With PBEsol, we obtain for CoNi2Si6 (Immm) (-2.4% biaxial strain in the (001) plane) a density of states within about 0.2 eV of the Fermi energy of 0.137 states/eV per atom.